First-principles data

crystal	system	functional	remark	site-projected s spin magnetisation (PAW sphere) [electrons]	p-electron spin moment of the atom within its PAW sphere [electrons]
low-density non-crystalline InGaZnO4 (mass density 4.75 g/cm³)	O atom (neighbours Ga at 1.85 Å (which has 4 O), Zn at 1.91 Å (3 O), Ga at 1.92 Å (3 O); 3.11 Å from the defect) at an O vacancy with two H 3.0 Å away (charge +1; as H2; the missing O was bonded to 1 Ga and 2 Zn; the metals nearest to the vacant site are Ga at 1.8 Å, Zn at 2.6 Å, Zn at 2.8 Å, In at 3.1 Å and Ga at 3.7 Å)	r2SCAN	a learned potential made the glass; the structure isn't a minimum in HSE06; this form is never the stable one in HSE06	0.011	0.065